First-principles data

MACE-MPA-0 (machine-learned potential) predicts that MgSiAs2 (Pna21) has a G$_{H}$ of 23.51 GPa, a VRH-averaged elastic modulus E of 63.04 GPa, a ν$_{VRH}$ of 0.340, a longitudinal wave velocity of the polycrystalline aggregate of 5.300 km s⁻¹, a shear sound speed (polycrystalline) of 2.607 km s⁻¹ and a θ$_{D}$^el of 301.0 K.

LDA predicts that Co$_{3}$Ti$_{3}$Ge$_{2}$Si (P$\bar{6}$2m, No. 189) has a N(E$_{F}$) of 0.967 states/eV per atom and a largest atomic spin magnetic moment of 0.000 μ_B.

WC predicts that In2Ga2As3Sb (R3m) (-1.5% uniaxial strain along [0001]) has a theoretical bandgap of 0.00 eV.

r2SCAN gives L12 FePd$_{3}$ an atomic volume of 14.4 Å3/atom.

PBEsol gives BiMgBaCl (P4/nmm, No. 129) (at 1 GPa) a DOS within ~0.2 eV of E$_{F}$ of 0.290 states/eV per atom.

PBE gives KBe2BO3H2 (R32) (on the lattice of KBe2BO3F2) a mean nearest-neighbour distance of 1.583 angstrom and a d$_{avg}$ (H site to first-shell neighbours) of 1.472 angstrom.

PBEsol predicts that cubic ZrBaO$_{3}$ (+2.4% strain along [111], no Poisson relaxation) (remark: doubtful) has a hole conductivity effective mass (directional harmonic mean) of 1.191 m_0.

LDA predicts that Nb$_{2}$S$_{3}$Se (P3m1, No. 156) (biaxially strained by +2% in the (0001) plane) has a DOS within ~0.2 eV of E$_{F}$ of 0.918 states/eV per atom.

PBEsol gives Ga$_{2}$CS (P3m1, No. 156) a formation energy of -0.06 eV per atom.

LAK predicts that AlWTiC (P$\bar{6}$m2, No. 187) (at 8 GPa) has a DOS within ~0.2 eV of E$_{F}$ of 0.517 states/eV per atom.

PBEsol predicts that Sr$_{3}$As$_{4}$ (Fdd2, No. 43) (in the Sr$_{3}$P$_{4}$ lattice) has a theoretical bandgap of 0.36 eV.

GFN1-xTB (tight binding) gives MoW$_{3}$S$_{7}$Se (P3m1, No. 156) (-0.5% uniaxial deformation along [1$\bar{1}$00]) a hole conductivity effective mass (directional harmonic mean) of 0.769 m_0, a ΔE vs. the undeformed cell of 0.249 meV per atom and a uniaxial stress (tension positive) of -0.921 GPa.